Q: What does r²SCAN with spin–orbit coupling give for zinc blende CdTe (remark: The undoped crystal's own electrons and holes change the coefficient by 10 μV/K or more up to 10¹⁸ per cm³ at 900 K, and the second set's often at heavier doping and lower temperature too. Those values hang on the gap, and on giving electrons and holes the same relaxation time. r2SCAN usually makes a gap too narrow. HSE06 gives these bands a gap of 1.28 eV)?
A: The undoped Seebeck coefficient with scattering by density of states (600 K) is -792 μV/K and the undoped Seebeck coefficient with scattering by density of states (900 K) is -525 μV/K.

Task: estimate the HSE06 with spin–orbit coupling result for mobile electrons in Sc(NH3)Br3 (space group P-1).
Answer: Seebeck coefficient at 600 K (doping 1e+18 per cm³) -745 μV/K, Seebeck coefficient at 600 K (doping 1e+19 per cm³) -546 μV/K, Seebeck coefficient at 600 K (doping 1e+20 per cm³) -348 μV/K and Seebeck coefficient at 600 K (doping 1e+21 per cm³) -150 μV/K